Simulation summary

Cr2Fe4AlGa [P-4m2] by MACE-MPA-0 (machine-learned potential) → mixing energy relative to CrFe2Al and CrFe2Ga in the F-43m structure 3.555 meV per atom